Calculated properties

DFT (r2SCAN) predicts that the Y-Sc-Ir compound YSc₅Ir₆ (Cmmm, #65) has a Vzz(Y) of -1.13 ×10²¹ V/m² and a quadrupole asymmetry parameter for yttrium of 0.18.

r2SCAN+rVV10 gives CaIn₂As₂ (calcium indium arsenide) (P6₃/mmc, #194) a Vzz(Ca) of 0.46 ×10²¹ V/m², a quadrupole asymmetry parameter for calcium of 0.00, a magnitude of CQ(Ca) of 0.458 MHz, a highest zero-field quadrupole resonance frequency of the Ca nuclei of 0.098 MHz, a Vzz(In) of -10.4 ×10²¹ V/m² and a quadrupole asymmetry parameter for indium of 0.00.